Simulation summary

With r²SCAN+rVV10, we obtain for tetragonal Rb₂Se₄TaTl (space group I4̄2m, no. 121) a me* of 1.10 m₀.
Calculations on monoclinic Al₂Ca₃Pd₄ (space group C2/m, no. 12) with r2SCAN meta-GGA yield a bare conduction-electron plasma energy Ep of 4.77 eV, a lowest of the three principal unscreened plasma energies of 2.97 eV, a lowest plasmon energy of 7.33 eV, a negative of the ratio of the real to the imaginary part of the permittivity at 633 nm of 1.1, a solar-weighted absorptance of an optically thick sample of 33 % and a luminous transmittance of a 10 nm thick film of 49 %.